{"formula": "CsCl-type CoSi", "case": "(110)-oriented surface, slab thickness = 11.7 Å", "xc": "vdW-DF", "total magnetic moment per atom [μ_B/atom]": 0.20}